Simulation summary

Within HSE06, Pb2SnTeO4Br2 [Amm2] (+2.4% biaxial strain in the (100) plane) is found to have a theoretical Eg of 2.33 eV.

Mo2SSe2Te [P3m1] (+2% biaxial strain in the (0001) plane) was studied in HSE03, where its theoretical Eg equals 0.37 eV.

InZnTi [P6_3/mmc] was studied in LDA (VWN), where its theoretical Eg equals 0.00 eV.

In5Au2SnSb [Imm2] was studied in OFR2, where its theoretical Eg equals 0.00 eV.

VHfTi2N4 [R3m] (-3% biaxial strain in the (0001) plane) was studied in r²SCAN, where its theoretical Eg equals 0.00 eV.

In2V3Ta3 [I4mm] was studied in SOGGA, where its theoretical Eg equals 0.00 eV.

Mn(dca)2 [P4_2/mnm] was studied in DD-RSH-CAM (remark: not the ground state), where its theoretical Eg equals 7.12 eV.

FeS2I [C2/m] (+1.5% biaxial strain in the (001) plane) was studied in PBEsol+DMFT, where its theoretical Eg equals 0.00 eV.